Calculated properties

compound & case & theory & remark & result \\
\hline
antiparallel bilayer of CdI2-type ZnBr2 on GaSe midway between AbbA BaC and AbbA CbA stacking & sites lettered from the bottom, anions in capitals, strained to a common lattice & r²SCAN+rVV10 & not checked against measurements & sliding energy relative to the AbbA BaC registry 12.42 meV per unit cell; interlayer spacing d (between the facing atomic planes) 3.419 Å; electrostatic potential jump from the vacuum below to the vacuum above 66.8 mV \\
GaSe/SnSSe van der Waals heterostructure with GaSe below and SnSSe above, AbbA CbA stacked, SnSSe sequence Se-Sn-S from the bottom & sites lettered from the bottom, anions in capitals, strained to a common lattice & optB86b-vdW & not checked against measurements; sensitive to the choice of valence shells & sliding energy relative to the AbbA BaC registry -3.86 meV per unit cell; interlayer spacing d (between the facing atomic planes) 3.121 Å \\
ZrSSe (S-Zr-Se from the bottom) on GaSe bilayer in AbbA AcB stacking & sites lettered from the bottom, anions in capitals, strained to a common lattice & r²SCAN+rVV10 & not checked against measurements & sliding energy relative to the AbbA BaC registry 61.04 meV per unit cell; interlayer spacing d (between the facing atomic planes) 3.744 Å; electrostatic potential jump from the vacuum below to the vacuum above -184.4 mV \\
bilayer of HfSSe (S-Hf-Se from the bottom) on GaSe midway between AbbA BaC and AbbA CbA stacking & sites lettered from the bottom, anions in capitals, strained to a common lattice & optB86b-vdW & not checked against measurements; sensitive to the choice of valence shells & sliding energy relative to the AbbA BaC registry 7.10 meV per unit cell; interlayer spacing d (between the facing atomic planes) 3.224 Å \\